Crystal & Symmetry & Case & Theory & Remark & Energy of substitution [eV] \\
\hline
MnN & I4/mmm & B dopant on a N site (B_N), 1/16 substitution & PBEsol & - & 1.3 \\
Ti6O & C2/m & P substituting for O, 1 in 4 & MACE-MPA-0 (machine-learned potential) & - & 4.5 \\
Pt12InSn3 & P4/mmm & Pd substituting for Pt (site 1 of 5), 1 in 24 & r²SCAN & - & -0.1 \\
Rb₂Na₂ThO₄ & C2/m & Pb dopant on a Na site (Pb_Na), 1/6 substitution & PBEsol & - & 1.3 \\
chalcopyrite CuAlS₂ & - & Au dopant on an Al site (Au_Al), 1/8 substitution & LDA & doubtful: it includes the strain energy of another functional's geometry & 3.6 \\
Zr3CoSi3 & C2/m & Hf substituting for Zr (7-fold site), 1 in 18 & BLYP & doubtful: it includes the strain energy of another functional's geometry & 0.3 \\
ScHfPd6 & P4/mmm & Co substituting for Pd (next to 8 Pd and 4 Sc), 1 in 24 & vdW-DF2 & doubtful: it includes the strain energy of another functional's geometry & 1.4 \\
Cd₂HgSe₃ & Imm2 & Li dopant on a Hg site (Li_Hg), 1/5 substitution & PET-MAD-S 1.6 (machine-learned potential) & - & -1.4 \\
IrCuAl₆ & P4/mmm & Mn dopant on a Cu site (Mn_Cu), 1/4 substitution & PET-OMat-S (machine-learned potential) & - & -0.8 \\
Rb₅CoTeO₂ & P4/mmm & Ba dopant on a Rb site (Ba_Rb) (10-fold site), 1/20 substitution & r²SCAN & - & -0.2 \\
PbSnRu₂O₆ & R3 & vanadium dopant on a Ru site (site 1 of 2), 1/6 substitution & r²SCAN & - & -4.5 \\
TiSn₃S₄Te₄ & C2 & Nb dopant on a Sn site (Nb_Sn) (next to 2 S and 4 Te), 1/6 substitution & r²SCAN & - & -1.7 \\
In₄Al₂N₅P & P3m1 & C dopant on a N site (C_N) (site 5 of 5), 1/15 substitution & r²SCAN & - & 2.7 \\
AgCu₄Sn & F4̄3m & Ge dopant on a Sn site (Ge_Sn), 1/4 substitution & SOGGA & - & 0.7 \\
Zr₂Zn₃Ga₃ & Pmmm & Tl dopant on a Ga site (Tl_Ga) (next to 2 Ga, 6 Zn and 4 Zr), 1/12 substitution & PET-MAD-S 1.6 (machine-learned potential) & - & 1.1 \\
Bi₂S₂Se & - & Br dopant on a Se site (Br_Se) in a sheet, 1/7 substitution & r²SCAN+D4 & - & 0.2 \\
hexagonal close-packed Ti & - & substitutional Co (Co_Ti), 1/36 substitution & PET-OMat-S (machine-learned potential) & - & 0.4 \\
Sr₂FeNbO₆ & Fm3̄m & Ge dopant on a Fe site (Ge_Fe), 1/4 substitution & r²SCAN & - & -0.1 \\
KNbO₃ & Pm & La dopant on a Nb site (La_Nb), 1/6 substitution & PBEsol & - & 4.1 \\
Sr₂As & I4/mmm & Ge dopant on an As site (Ge_As), 1/10 substitution & MS1 & doubtful: it includes the strain energy of another functional's geometry & 1.3 \\
Hf5Co2Au & I4/mcm & Ga substituting for Au, 1 in 4 & r²SCAN & - & 0.3 \\
stannite Cu₂CdGeTe₄ & - & Ca dopant on a Cu site (Ca_Cu), 1/8 substitution & PBEsol & - & -1.5 \\
Zn2GeSiP4 & I-4 & Sn substituting for Si, 1 in 4 & MACE-MPA-0 (machine-learned potential) & - & 0.8 \\
Ti₂Co₃Al₃ & P4mm & Zn dopant on an Al site (Zn_Al) (12-fold site), 1/12 substitution & MACE-MPA-0 (machine-learned potential) & - & 0.4 \\